Simulation summary

r2SCAN+rVV10 with HSE06 band edges predicts that an YScO$_{3}$ (001)/tetragonal BaTiO$_{3}$ (110) junction has a VBO (YScO$_{3}$ − BaTiO$_{3}$) of 0.400 eV and a CBO (YScO$_{3}$ − BaTiO$_{3}$) of 3.42 eV.